compound	system	method	remark	permittivity between fields of ±1 MV/cm (normal to the layers)	polarization induced by 1 MV/cm (normal to the layers) [μC/cm²]	energy density stored at 1 MV/cm (normal to the layers) [J/cm³]
perovskite-type BaTiO₃/BaSnO₃ superlattice with (110) interfaces	2 and 2 cation planes in turn, stress-free, space group Pma2, pseudocubic axes a ≤ b, single domain at 0 K and fixed strain	DFT-LDA	the same calculation in r2SCAN+rVV10 missed its lab check; the cell is polar, so this may be a frozen ferroelectric's response	32.7	2.81	1.40